Q: What does DFT (PBEsol) give for Cu$_2$Ir$_3$(0001) surface [No. 166] (t$_{film}$ = 10.7 Å)?
A: The work function is 5.79 eV.

Task: estimate the vdW-DF-cx result for a (110) surface slab of Ca$_3$Sr$_4$ (roughly 10 Å in thickness, a {110} face of the cubic parent, outermost calcium substituted with yttrium).
Answer: work function 1.41 eV

Q: What does hybrid DFT (HSE06) give for Ti$_5$Si(100) surface [No. 65] (t$_{film}$ = 3.9 Å)?
A: The work function is 3.68 eV.

Task: estimate the DFT (PBEsol) result for Pt$_3$LaSb(100) surface [No. 107] (t$_{film}$ = 6.2 Å).
Answer: work function 3.86 eV

Task: estimate the DFT-LDA result for the (010) surface of Hf3Mo2Pd [Cmmm] (13.7 Å film).
Answer: work function 4.30 eV

Q: What does DFT (r2SCAN) give for GaPdY$_2$(110) surface [No. 225] (t$_{film}$ = 5.0 Å)?
A: The work function is 3.27 eV.

Q: What does OFR2 give for the (110) surface of AuCu [Pm-3m] (10.8 Å film)?
A: The work function is 4.86 eV.

Q: What does DFT (r2SCAN) give for O3-TiNaS$_2$(11$\bar{2}$0) surface (t$_{film}$ = 13.9 Å)?
A: The work function is 3.61 eV.

Task: estimate the DFT (r2SCAN) result for CuAg$_5$(110) surface [No. 123] (t$_{film}$ = 8.1 Å).
Answer: work function 4.25 eV

Task: estimate the hybrid DFT (HSE06) result for PtMgAs(110) surface [No. 216] (t$_{film}$ = 8.6 Å).
Answer: work function 4.19 eV

Task: estimate the GAM result for Al$_2$CuAg$_3$(110) surface [No. 99] (t$_{film}$ = 8.6 Å).
Answer: work function 4.24 eV

Task: estimate the HISS result for a (100) surface slab of SnTi$_5$ (~8 Å thick, outermost Ti replaced by Zr).
Answer: work function 4.12 eV

Q: What does DFT-LDA give for CuNiLaSi$_2$(100) surface [No. 129] (t$_{film}$ = 8.2 Å)?
A: The work function is 4.06 eV.

Q: What does SG4 give for Al$_4$NiRh$_2$Ru(110) surface [No. 99] (t$_{film}$ = 10.5 Å)?
A: The work function is 4.78 eV.

Task: estimate the DFT (r2SCAN) result for RuMnScSi$_2$(100) surface [No. 119] (t$_{film}$ = 5.8 Å).
Answer: work function 4.35 eV

Task: estimate the hybrid DFT (HSE06) result for AuPtTi(001) surface [No. 129] (t$_{film}$ = 8.5 Å).
Answer: work function 5.15 eV